Computed values

tetragonal Sc₅PSe₄ (space group #87) / r²SCAN / density of states within about 0.4 eV of the Fermi level 0.467 states/eV per atom